{"formula": "Co2AgAl2", "sg": "R3m", "case": "neutral Al-on-Ag antisite, 35-atom cell, from the pure elements", "xc": "GGA-PBEsol", "formation energy [eV]": -1.01}
{"formula": "TiSi3O8", "sg": "Pmmm", "case": "V_O× defect (site 4 of 4), 36-site supercell, all Δμ = 0 relative to the elemental phases", "xc": "GGA-PBEsol", "remark": "doubtful: the cell isn't fully relaxed", "formation energy [eV]": 5.13}
{"formula": "Sc5As3", "sg": "P6_3/mcm", "case": "V_As× defect, supercell of 32 atoms, under arsenic-rich conditions", "xc": "r²SCAN+SOC", "formation energy [eV]": 4.59}
{"formula": "Hf4ZnN2S", "sg": "P-6m2", "case": "V_S× defect, 32-site supercell, all Δμ = 0 relative to the elemental phases", "xc": "r²SCAN", "formation energy [eV]": 3.88}
{"formula": "shandite-type Pd3Tl2S2", "case": "S_Tl× defect (6-fold site), 28-site supercell, all Δμ = 0 relative to the elemental phases", "xc": "PET-OMAD-S (machine-learned potential)", "formation energy [eV]": 1.31}
{"formula": "Cd3Zn3S4Te2", "sg": "Cm", "case": "V_Te× defect (next to 1 Cd and 3 Zn), 36-site supercell, all Δμ = 0 relative to the elemental phases", "xc": "DFT-LDA", "remark": "doubtful: it includes the strain energy of another functional's geometry", "formation energy [eV]": 2.44}
{"formula": "Mg2RhAl4Ge2", "sg": "C2/m", "case": "V_Ge× defect, 36-site supercell, all Δμ = 0 relative to the elemental phases", "xc": "GGA-PBEsol", "formation energy [eV]": 1.66}
{"formula": "CaAuCuGe2", "sg": "I-4m2", "case": "V_Cu× defect, 25-site supercell, all Δμ = 0 relative to the elemental phases", "xc": "r²SCAN-L", "remark": "doubtful: it includes the strain energy of another functional's geometry", "formation energy [eV]": 0.47}
{"formula": "Ca6Zn5Sn", "sg": "Immm", "case": "neutral Zn vacancy (site 2 of 3), 24-atom cell, from the pure elements", "xc": "HSE", "remark": "doubtful: it includes the strain energy of another functional's geometry", "formation energy [eV]": 0.63}
{"formula": "Ga5AlP3Sb3", "sg": "Pmm2", "case": "P_Ga× defect (site 1 of 5), 24-site supercell, all Δμ = 0 relative to the elemental phases", "xc": "r²SCAN+D3(BJ)", "remark": "doubtful: it includes the strain energy of another functional's geometry", "formation energy [eV]": 2.15}
{"formula": "ordered Sc0.5Al0.5N", "sg": "P4mm", "case": "V_Al× defect (site 2 of 3), 48-site supercell, all Δμ = 0 relative to the elemental phases", "xc": "BEEF-vdW", "remark": "doubtful: it includes the strain energy of another functional's geometry", "formation energy [eV]": 7.05}
{"formula": "Hf3Zr2Se6Te4", "sg": "P3m1", "case": "V_Se× defect (site 1 of 6), 45-site supercell, all Δμ = 0 relative to the elemental phases", "xc": "HSE06+D3(BJ)", "remark": "doubtful: it includes the strain energy of another functional's geometry", "formation energy [eV]": 4.53}
{"formula": "ZrWO4", "sg": "I4_1/amd", "case": "Zr_W× defect, 24-site supercell, all Δμ = 0 relative to the elemental phases", "xc": "GGA-PBEsol", "formation energy [eV]": -5.84}
{"formula": "In3Ga4AlAs8", "sg": "Cm", "case": "V_In× defect (site 1 of 3), 32-site supercell, all Δμ = 0 relative to the elemental phases", "xc": "PET-OMat-S+D3(BJ) (machine-learned potential)", "formation energy [eV]": 2.97}
{"formula": "TiTaGe", "sg": "I4/mmm", "case": "neutral Ta vacancy, 30-atom cell, from the pure elements", "xc": "GGA-PBEsol", "formation energy [eV]": 1.39}
{"formula": "YGa3", "sg": "Pm-3m", "case": "Ga_Y× defect, supercell of 32 atoms, under yttrium-rich conditions", "xc": "r²SCAN", "formation energy [eV]": 4.32}
{"formula": "GaB4P5", "sg": "Imm2", "case": "V_P× defect (next to 2 B and 2 Ga), 30-site supercell, all Δμ = 0 relative to the elemental phases", "xc": "DFT-LDA", "remark": "doubtful: it includes the strain energy of another functional's geometry", "formation energy [eV]": 2.16}
{"formula": "Pt3Te8", "sg": "R-3", "case": "V_Pt× defect, supercell of 33 atoms, under tellurium-rich conditions", "xc": "HSE", "remark": "doubtful: it includes the strain energy of another functional's geometry", "formation energy [eV]": 0.35}
{"formula": "double perovskite Ba2MoNiO6", "case": "Ni_Mo× defect, 40-site supercell, all Δμ = 0 relative to the elemental phases", "xc": "optPBE-vdW", "remark": "not the ground state; doubtful: it includes the strain energy of another functional's geometry", "formation energy [eV]": 7.60}
{"formula": "La2Pt4NiGa3", "sg": "P-4m2", "case": "Ni_Pt× defect (site 3 of 3), 30-site supercell, all Δμ = 0 relative to the elemental phases", "xc": "GGA-PBEsol", "formation energy [eV]": 0.93}
{"formula": "Yb7Au3", "sg": "P6_3mc", "case": "Yb_i× defect, supercell of 40 atoms, under gold-rich conditions", "xc": "r²SCAN", "formation energy [eV]": 2.83}
{"formula": "V3GaN", "sg": "Cmcm", "case": "Ga_V× defect (site 2 of 2), 30-site supercell, all Δμ = 0 relative to the elemental phases", "xc": "HSE", "remark": "doubtful: it includes the strain energy of another functional's geometry", "formation energy [eV]": 2.25}
{"formula": "Ba2IrCu", "sg": "R3m", "case": "V_Ir× defect, 28-site supercell, all Δμ = 0 relative to the elemental phases", "xc": "PET-OMat-S (machine-learned potential)", "formation energy [eV]": 0.30}
{"formula": "ScCu8Sn3", "sg": "P3m1", "case": "V_Sn× defect (next to 12 Cu and 4 Sn), 36-site supercell, all Δμ = 0 relative to the elemental phases", "xc": "r²SCAN", "formation energy [eV]": -0.25}